Computed values

compound	space group	case	functional	remark	A_iso(¹³⁹La) [MHz]	anisotropic HF constant b of ¹³⁹La (defined by A∥ = a + 2b) [MHz]
hexagonal La2O3	No. 164	complex of a substitutional Zr impurity at the La site and a substitutional Y impurity at the La site (Zr_La–Y_La), charge 0, spin 1/2, about Cs symmetry, nucleus: La with 7 O at 2.34 to 2.77 Å, 6.46 Å from the atom with the most spin, mean of 2 alike	PBEsol on HSE06 geometries	this charge is never the stable one; the isotropic part lacks core polarization	16.8	-0.32